Simulation summary

[DFT (PBEsol)] CoRh in R3̄m, No. 166, +1% uniaxial deformation along [11̄00]: density of states within about 0.2 eV of the Fermi energy = 1.533 states/eV per atom, mean magnitude of the group velocity on the Fermi surface = 3.584 10⁵ m/s, spin polarization ratio near the Fermi energy = -17.29 %, maximum atom-resolved spin moment = 1.729 μ_B, total energy per atom referenced to zero strain = 1.242 meV/atom, σ_uniaxial (tensile > 0) = 3.460 GPa
[DFT (LDA)] BiS₄Ta in P6̄m2, No. 187: density of states within about 0.2 eV of the Fermi energy = 0.747 states/eV per atom
[DFT (PBEsol)] Hf2TaMoSi4 in Pmm2: density of states within about 0.2 eV of the Fermi energy = 0.433 states/eV per atom
[DFT (PBEsol)] NbSi₄TaV₂ in Pmmm, No. 47: density of states within about 0.2 eV of the Fermi energy = 0.624 states/eV per atom
[DFT (r2SCAN)] Be in P6₃/mmc, No. 194: density of states within about 0.2 eV of the Fermi energy = 0.055 states/eV per atom
[PBE+D3(BJ)] S₂Ti in P3̄m1, No. 164: density of states within about 0.2 eV of the Fermi energy = 0.184 states/eV per atom, mean magnitude of the group velocity on the Fermi surface = 3.364 10⁵ m/s
[DFT (PBE)] MoP in P6̄m2, No. 187, at 5 GPa: density of states within about 0.2 eV of the Fermi energy = 0.387 states/eV per atom, mean magnitude of the group velocity on the Fermi surface = 6.234 10⁵ m/s
[DFT (r2SCAN)] AgCu in P4/mmm, No. 123, +3% uniaxial deformation along [001]: density of states within about 0.2 eV of the Fermi energy = 0.265 states/eV per atom, mean magnitude of the group velocity on the Fermi surface = 10.66 10⁵ m/s